low-density amorphous structure of InGaZnO4 at 5.24 grams per cubic centimetre, O atom (neighbours Ga at 1.79 Å (which has 4 O), Zn at 2.08 Å (4 O), In at 2.21 Å (6 O), In at 2.28 Å (5 O); 2.61 Å from the defect) at interstitial H (charge -1; as H on metal; nearest metals In at 1.8 Å, Zn at 2.0 Å, Zn at 2.4 Å, Zn at 2.5 Å and In at 3.2 Å) | r²SCAN (remark: such values missed their lab check; a learned potential made the glass; usually not the lowest form at this charge) | electric quadrupole coupling constant C_Q of the O-17 nucleus -3.90 MHz | electric-field-gradient (EFG) asymmetry η 0.28